Calculated properties

La3CrTi3O12 (P1); r2SCAN+U; electric field gradient Vzz at Cr: -0.141 ×10²¹ V/m²; quadrupole asymmetry parameter for chromium: 0.74; Cr quadrupolar coupling magnitude: 0.512 MHz; Cr NQR frequency ν_NQR (highest line): 0.279 MHz
KPuF₆ (P3̄1c); r2SCAN+U; electric field gradient Vzz at K: -2.19 ×10²¹ V/m²; quadrupole asymmetry parameter for potassium: 0.00; K quadrupolar coupling magnitude: 3.20 MHz; K NQR frequency ν_NQR (highest line): 1.60 MHz; electric field gradient Vzz at F: 7.86 ×10²¹ V/m²; quadrupole asymmetry parameter for fluorine: 0.04
Ti3RhN (Cmcm); r2SCAN; electric field gradient Vzz at Rh: -5.85 ×10²¹ V/m²; quadrupole asymmetry parameter for rhodium: 0.57; electric field gradient Vzz at N: 0.34 ×10²¹ V/m²; quadrupole asymmetry parameter for nitrogen: 0.84; N quadrupolar coupling magnitude: 0.168 MHz; N NQR frequency ν_NQR (highest line): 0.162 MHz
SrIrZn3 (P4/nmm); r2SCAN; electric field gradient Vzz at Sr: 4.59 ×10²¹ V/m²; quadrupole asymmetry parameter for strontium: 0.00; Sr quadrupolar coupling magnitude: 33.9 MHz; Sr NQR frequency ν_NQR (highest line): 5.65 MHz